DFT results

B2 LiAu by DFT-r2SCAN -> reflectance (λ = 450 nm) 75 %, reflectance (λ = 550 nm) 83 %, reflectance (λ = 633 nm) 82 %, reflectance (λ = 650 nm) 81 %